Simulation summary

DFT (r2SCAN) predicts that Cr6C (P21/m) has a ρ_calc of 6.23 g cm⁻³, a decomposition energy (negative if stable) of 64 meV per atom, a cohesive energy of 4.01 eV atom⁻¹ and a total density of states (TDOS) at E_F of 0.10 per eV per atom.
DFT (r2SCAN) gives Tb3FeCr2Te4 (No. 99) a ρ_calc of 7.82 g cm⁻³, a decomposition energy (negative if stable) of 448 meV per atom and a total density of states (TDOS) at E_F of 0.36 per eV per atom.
r2SCAN+rVV10 predicts that NbSe (No. 2) (spin-restricted) has a ρ_calc of 7.36 g cm⁻³, a cohesive energy of 5.60 eV atom⁻¹ and a total density of states (TDOS) at E_F of 0.475 per eV per atom.
DFT (r2SCAN) predicts that Ruddlesden–Popper Sr4Cr3O10 has a ρ_calc of 5.50 g cm⁻³, a decomposition energy (negative if stable) of 14 meV per atom, a cohesive energy of 5.44 eV atom⁻¹ and a total density of states (TDOS) at E_F of 0.29 per eV per atom.
DFT (r2SCAN) predicts that AgAl3O5 (No. 12) has a ρ_calc of 4.70 g cm⁻³, a decomposition energy (negative if stable) of 85 meV per atom and a cohesive energy of 5.82 eV atom⁻¹.
DFT (r2SCAN) gives Au2Si3Bi (No. 51) a ρ_calc of 8.80 g cm⁻³, a decomposition energy (negative if stable) of 56 meV per atom, a cohesive energy of 3.81 eV atom⁻¹ and a total density of states (TDOS) at E_F of 0.22 per eV per atom.
DFT (r2SCAN) predicts that LaHfNbO5 (No. 36) has a ρ_calc of 7.49 g cm⁻³, a decomposition energy (negative if stable) of 44 meV per atom and a cohesive energy of 7.31 eV atom⁻¹.
DFT (r2SCAN) predicts that Ta4Nb2O15 (No. 12) has a ρ_calc of 6.55 g cm⁻³ and a cohesive energy of 7.17 eV atom⁻¹.
r2SCAN+rVV10 predicts that CuTiSbS4 (No. 11) has a ρ_calc of 4.16 g cm⁻³, a decomposition energy (negative if stable) of 63 meV per atom and a cohesive energy of 4.24 eV atom⁻¹.
r2SCAN+U predicts that Co13O16 (R-3m) has a ρ_calc of 6.15 g cm⁻³ and a decomposition energy (negative if stable) of 137 meV per atom.
r2SCAN+U gives Cu2VO3 (No. 190) a ρ_calc of 5.58 g cm⁻³ and a decomposition energy (negative if stable) of 18 meV per atom.
r2SCAN+rVV10 predicts that BaCu2Te2 (No. 139) has a ρ_calc of 6.78 g cm⁻³ and a cohesive energy of 3.90 eV atom⁻¹.
DFT (r2SCAN) predicts that Cr6PdGa4 (No. 139) has a ρ_calc of 7.66 g cm⁻³, a decomposition energy (negative if stable) of 35 meV per atom, a cohesive energy of 3.47 eV atom⁻¹ and a total density of states (TDOS) at E_F of 0.25 per eV per atom.
DFT (r2SCAN) predicts that Nd2Tb4O8(O2) (No. 12) has a ρ_calc of 8.03 g cm⁻³ and a decomposition energy (negative if stable) of 55 meV per atom.
DFT (r2SCAN) gives K3OsNb2O9 (No. 194) a ρ_calc of 5.49 g cm⁻³, a decomposition energy (negative if stable) of 12 meV per atom and a cohesive energy of 5.61 eV atom⁻¹.
DFT (r2SCAN) predicts that Ni3Ga2Ge (No. 191) has a ρ_calc of 7.77 g cm⁻³, a cohesive energy of 4.29 eV atom⁻¹ and a total density of states (TDOS) at E_F of 0.455 per eV per atom.